Computed values

Within GGA-PBEsol, wurtzite Al0.75Sc0.25N with La on 8.33% of the cation sites ((0001) film at +2% biaxial strain, one quasi-random Al32Sc12La4N48 cell) (remark: not checked against measurements) is found to have a static dielectric tensor component ε11 = ε22 at constant strain (3 ∥ c) of 11.72 and a static dielectric tensor component ε33 at fixed strain of 17.41.

The reaction [C5H12O2Si]H* + RuO4 → [C5H12O2Si]ORuO2(OH)* at a full inhibitor layer of trimethoxy(propyl)silane (bound by Si(nPr)(OMe)3 + H* → SiC5H13O2* + CH4O; 2.8 per nm²), less one molecule per cell, on a-SiO₂ with an OH site density of 4.1 sites/nm² (1.45 nm² of surface per supercell) was studied in rev-vdW-DF2//r2SCAN+rVV10 (remark: not checked against measurements; one patch of a glass that a learned potential made; the slab has a lower form), where its apparent barrier (transition state vs. separated reactants) equals 0.37 eV, its ΔE‡ (from the adsorbed state) equals 0.92 eV and its adsorbed-product state energy with respect to the isolated reactants equals -1.37 eV.

Within optB88-vdW//rev-vdW-DF2, the (101) facet of hafnium monosilicide (HfSi) [#62] (outer planes as cut: Hf/Si/Si/Si at depths of 0.0/0.1/0.4/1.2 Å, axes: 6.9 × 3.8 × 5.2 Å) (remark: not checked against measurements) is found to have an electron work function of 4.30 eV.

Within GGA-PBEsol, a 6-atom Ag cluster on Cu(111) (unreacted with the surface) (remark: the same calculation in r2SCAN+rVV10 missed its lab check; a larger cell may hold a lower, longer shape) is found to have an energy of the heaped or upright form less the flat-lying form of 0.37 eV.

a single O₂ molecule in an interstitial position in amorphous InGaZnO₄ (void-edge site that at charge 0 holds end-on triplet O₂, distal O not bonded to a metal, proximal O 2.25 Å from Zn, EF at the conduction band bottom, measured against gas-phase O₂) was studied in HISS (remark: a learned potential made the glass; not checked against measurements, and a related check on crystals missed; without dispersion; one site in one model), where its energy required to form the defect in charge state 0 equals 1.48 eV, its energy required to form the defect in charge state -1 equals 0.15 eV and its energy required to form the defect in charge state -2 equals -0.76 eV.

Within PBE0-D3(BJ)/SMD//B3LYP-D4, the aqueous cleavage of the Si-O bond of Si(OH)-O at a corner of the prism Si6O9, on the edge between its two triangles, whose other corners bear H (a cluster model of SiO2) by HF with H3O⁺ (explicit solvation by 3 extra waters, 1 molar etchant in preassociated form, associative channel) (remark: this method missed its lab check) is found to have a Gibbs free energy of the reactant complex relative to the separated reactants at 25 °C of 25.4 kJ mol⁻¹, a Gibbs free energy of the first transition state (Si-F bond formation and H transfer) relative to the separated reactants at 25 °C of 64.5 kJ mol⁻¹, a Gibbs free energy of the intermediate (adduct) relative to the separated reactants at 25 °C of 53.9 kJ mol⁻¹, a ΔG(TS2, Si–O cleavage + H transfer) vs. separated reactants at 25 °C of 71.4 kJ mol⁻¹ and a G(product complex) − G(separated reactants) at 25 °C of 16.0 kJ mol⁻¹.

Within LAK on r2SCAN geometries, a Ga atom (bonded to 4 O at 1.85 to 1.87 Å) in amorphous In-Ga-Zn-O (In:Ga:Zn = 4:2:3) (sample 4, generated by quenching, no defect introduced) (remark: such values missed their lab check; a learned potential made the glass) is found to have a ⁷¹Ga NMR quadrupolar coupling parameter C_Q of 39.7 MHz.

the reaction C2H6* → C2H5* + H* on Ni(111) was studied in RPBE//rev-vdW-DF2, where its apparent activation barrier, referenced to the gas-phase reactant equals 1.24 eV.

Interstitial Ag diffusion in molybdenum disilicide (MoSi₂) [#139] was studied in PBEsol on r2SCAN geometries (remark: not checked against measurements), where its barrier to migration parallel to the (001) plane equals 2.63 eV and its 3D migration barrier equals 3.29 eV.

the reaction Mo(OH)Cl4* + H* → MoCl4* + H2O* on Mo(111) was studied in optB88-vdW//rev-vdW-DF2 (remark: this method puts whole depositions too far uphill), where its ΔEr (each adsorbed species calculated separately) equals 1.11 eV.

Within r2SCAN+rVV10, w-AlN:In with In at 8.33% of cation sites ((0001) growth plane, -1% biaxial strain, disorder represented by a single quasi-random Al₄₄In₄N₄₈ supercell) is found to have a density of 3.789 g/cm^3, an effective polar phonon frequency (⊥ c) of 671 cm⁻¹ and an effective polar phonon frequency along c of 616 cm⁻¹.

the gas-phase reaction Sr(iPr-amd)2 + H2O → Sr(OH)(iPr-amd) + HiPr-amd (iPr-amd: N,N'-diisopropylacetamidinato) was studied in transition-state theory on r2SCAN-D4//PBE0-D3(BJ) (remark: not checked against measurements; the saddle lies below the separated products; the reactants first form a complex; the barrier from the reactants' complex may be much higher), where its log10 of the effective first-order rate constant in s⁻¹ for 100 Pa of coreactant at 200 °C equals 6.2 and its log10 of the effective first-order rate constant in s⁻¹ for 100 Pa of coreactant at 300 °C equals 6.8.

atomic chlorine overlayer on the iridium (111) surface (slab area 1.03 × 10⁻¹⁴ cm² per cell) was studied in r2SCAN+rVV10//rev-vdW-DF2, where its E_form per adsorbate (mean, 1.0 nm⁻², Cl₂(g) reference) equals -2.10 eV, its E_form per adsorbate (mean, 1.9 nm⁻², Cl₂(g) reference) equals -2.06 eV, its E_form per adsorbate (mean, 3.9 nm⁻², Cl₂(g) reference) equals -2.01 eV, its E_form per adsorbate (mean, 4.8 nm⁻², Cl₂(g) reference) equals -1.98 eV, its E_form per adsorbate (mean, 6.8 nm⁻², Cl₂(g) reference) equals -1.94 eV and its E_form per adsorbate (mean, 7.8 nm⁻², Cl₂(g) reference) equals -1.91 eV.

Within HSE, a near-interface Si dangling bond backed by three O, SiO₂ on Si(110) (4.3 Å deep in a-SiO₂, measured from interface 2) (remark: one site in one model) is found to have a total spin moment in charge state +1 of 0.00 μ_B, a d(Si–O), shortest bond of the Si atom, q = +1 of 1.567 Å and an intrinsic atomic orbital charge, Si atom, q = +1 of 1.84 e.

Within ωB97X-D3(BJ), the prereaction complex for the insertion RhCl(PF₃)₂(g) + SiF₂(g) → Rh(SiClF₂)(PF₃)₂(g) (singlet spin state) is found to have a Rh-Cl internuclear distance for the bond broken in going from reactants to products of 2.33 Å, a Rh-Cl Mayer bond order (bond broken by the reaction) of 0.74, a separation of the rhodium and silicon atoms between which the reaction forms a bond of 2.16 Å, a Mayer bond order of the Rh–Si bond formed in the reaction of 1.38, a separation of the silicon and chlorine atoms between which the reaction forms a bond of 4.49 Å and a Mayer bond order of the Si–Cl bond formed in the reaction of 0.09.

polar orthorhombic (Pca21) ZrO2 with Ce on 6.25% of the cation sites ((001) film at -2% biaxial strain, one quasi-random Zr30Ce2O64 cell, uniform polarization reversal through the tetragonal structure) was studied in GGA-PBEsol (remark: not checked against measurements), where its polarization switching barrier equals 30.7 meV per formula unit, its energy of the switched state referenced to the as-built state, dopants staying on the same sites equals 2.5 meV per formula unit and its Ps along c (ΔP/2) equals 57.4 μC/cm².

the gas-phase dissociative ionization e⁻ + Mo(O)MeCl → Mo(O)Me⁺ + Cl + 2 e⁻ was studied in ωB97M-V//ωB97X-D3(BJ) (remark: not checked against measurements), where its thermodynamic threshold energy at 0 K equals 12.18 eV.

Os–vacancy pair on the Si sublattice in osmium monosilicide (OsSi) [#221] was studied in RPBE + transition-state theory with r2SCAN vibrations (remark: the same calculation in r2SCAN missed its lab check on diffusion in compounds; uses lower magnetic states in which it wasn't relaxed), where its base-10 logarithm of the defect diffusivity in cm²/s at 300 °C equals -15.5.

Within r2SCAN+rVV10, SOCl2 adsorbed on bare Rh(111) (coverage 1.01 per nm², intact) (remark: at best metastable, as a reacted form is lower in r2SCAN+rVV10) is found to have a shortest O(adsorbate)-Rh(surface) bond length of 2.23 Å, a shortest S(adsorbate)-Rh(surface) bond length of 2.11 Å, a maximum change in S–Cl bond length upon adsorption of 0.063 Å and a maximum change in S–O bond length upon adsorption of 0.055 Å.

Within scalar-relativistic r2SCAN, an isolated pair of neutral C and Pt atoms (lowest electronic state found, the interaction energy over the bare nuclei's repulsion) (remark: not checked against measurements) is found to have a Coulomb screening function at an internuclear distance of 0.5 Å of 0.0536, a Coulomb screening function at an internuclear distance of 0.6 Å of 0.0359 and a Coulomb screening function at an internuclear distance of 0.7 Å of 0.0235.

Within harmonic transition-state theory on optB88-vdW//rev-vdW-DF2, the reaction CH3CO* → CH2CO* + H* on W(110) (remark: the same calculation in rev-vdW-DF2 missed its lab check on barriers) is found to have a log₁₀ of the forward rate constant kf (s⁻¹) at 200 °C of 8.6, a log₁₀ of the forward rate constant kf (s⁻¹) at 300 °C of 9.3, a log₁₀ of the forward rate constant kf (s⁻¹) at 400 °C of 9.7 and a log10 of the reverse reaction rate per site in s⁻¹ at unit coverages and 300 °C of 7.2.

XeF₂/Si(100)-(2×1)-F (one F bonded to each dimer atom) (associative (non-dissociative) adsorption at 0.85 nm⁻²) was studied in r2SCAN+rVV10 (remark: at best metastable, as a reacted form is lower in r2SCAN+rVV10), where its energy cost of deforming the surface to its adsorbed geometry equals 0.01 eV, its molecular deformation energy on adsorption equals 0.04 eV, its adsorbate-surface interaction energy E_int at the adsorbed geometry equals -0.71 eV, its non-local dispersion part of the adsorption energy equals -0.22 eV, its zero-point vibrational energy difference upon adsorption equals 0.01 eV and its top harmonic vibrational wavenumber of the adsorbate equals 549 cm⁻¹.

Within r²SCAN, a free-standing wire, 1.04 nm across and running along [110], of gold (Au) [#225] (14 atoms per unit cell, T = 300 K, transport along the wire axis) (remark: not checked against measurements) is found to have a ballistic conductance at E − EF = -0.2 eV of 10.1 G₀, a ballistic conductance at E − EF = -0.1 eV of 10.9 G₀, a ballistic conductance at E − EF = +0.1 eV of 11.6 G₀ and a ballistic conductance at E − EF = +0.2 eV of 12.0 G₀.

the breaking of the silicon-silicon bond in SiH₂(OH)-SiH₃ (a molecular model of silicon) by HF under aqueous conditions (associative attack at 1 molar etchant, with 3 more water molecules included explicitly) was studied in LC-ωPBE-D3(BJ)/SMD//B3LYP-D4 (remark: this method missed its lab check; in ωB97M-V/SMD it lies below a neighboring minimum, so is no barrier from that side), where its relative Gibbs free energy of TS1 (Si-F bond forming and 2 H transfers, 25 °C, separated reactants set to zero) equals 53.3 kJ mol⁻¹ and its free energy of the third transition state (3 hydrogen transfers) relative to the isolated reactants at 25 °C equals 88.5 kJ mol⁻¹.